Within r2SCAN, Fe2SnSb2 [C2/c] is found to have a N_3d(E$_F$) of Fe in states/(eV·Fe atom) of 0.94, a N_5s(E$_F$) of Sn in states/(eV·Sn atom) of 0.035, a N_5p(E$_F$) of Sn in states/(eV·Sn atom) of 0.37, a N_5s(E$_F$) of Sb in states/(eV·Sb atom) of 0.029 and a N_5p(E$_F$) of Sb in states/(eV·Sb atom) of 0.28.
Within r2SCAN, CaLaCuZn [F$\bar{4}$3m, no. 216] is found to have an average QTAIM atomic volume of Ca of 14.8 Å^3, an average QTAIM atomic volume of La of 25.4 Å^3, an average QTAIM atomic volume of Cu of 27.9 Å^3 and an average QTAIM atomic volume of Zn of 28.7 Å^3.
CoRh$_2$Pt$_6$ [C2/m, no. 12] was studied in r2SCAN, where its magnitude of the Co spin magnetic moment with spin-orbit coupling equals 2.28 μ_B, its magnitude of the Rh spin magnetic moment with spin-orbit coupling equals 0.89 μ_B and its magnitude of the Pt spin magnetic moment with spin-orbit coupling equals 0.22 μ_B.
CaCu5-type ThNi$_5$ was studied in r2SCAN, where its unscreened plasma energy of the conduction electrons equals 3.77 eV, its smallest principal value of unscreened ħω_p equals 3.49 eV, its lowest volume plasmon energy E$_p$ equals 9.44 eV, its −ε$_1$/ε$_2$ at 633 nm equals 0.27, its percentage of solar radiation absorbed by an opaque slab equals 36 % and its T$_{lum}$ (film thickness 10 nm) equals 18 %.
La$_3$Al$_4$Si$_6$ [P$\bar{3}$m1, no. 164] was studied in r2SCAN, where its absorption cross section per unit volume of a small sphere in water from 400 to 700 nm equals 12 μm²/μm³ and its absorption cross section per unit volume of a small sphere in water from 700 to 1350 nm equals 7.2 μm²/μm³.
NaLiRhO$_3$ [C2/m, no. 12] was studied in r2SCAN, where its minimum Rh–O interatomic distance equals 2.00 angstrom, its minimum Li–O interatomic distance equals 2.06 angstrom and its minimum Na–O interatomic distance equals 2.29 angstrom.
KFeAs$_2$O$_7$ [P$\bar{1}$, no. 2] was studied in r2SCAN+U, where its minimum As–O interatomic distance equals 1.66 angstrom, its minimum Fe–O interatomic distance equals 1.95 angstrom and its minimum K–O interatomic distance equals 2.72 angstrom.
Within r2SCAN+rVV10, C$_{19}$H$_{15}$NO$_3$S [P$\bar{1}$, no. 2] is found to have a number of electrons in occupied 2p states per C atom of 2.7, an occupied C 2p band center relative to the valence band maximum of -5.25 eV, a number of electrons in occupied 1s states per H atom of 0.7, an occupied H 1s band center relative to the valence band maximum of -5.98 eV, a number of electrons in occupied 2p states per O atom of 4.5 and an occupied O 2p band center relative to the valence band maximum of -4.15 eV.